Calculated properties

- SrTiO3-based perovskite alloy with 1 Y on the Sr sublattice and 1 Al on the Ti sublattice per 8 formula units, one special quasirandom structure, stress-free: DFT-PBEsol (remark: not checked against measurements) energy of formation from the perovskites, 0.875 SrTiO3 + 0.125 YAlO3 92.1 meV per formula unit